First-principles data

Rb2Sc2B2TeO10 (P2_1/c) by HSE06 with spin-orbit coupling -> HSE06 Rashba fraction of the CBM spin texture 0.00 %, ΔE_valley (VBM, HSE06) 0.000 meV, offset of the smallest direct gap above the band gap from the HSE06 hybrid functional with spin-orbit interaction 0.11 eV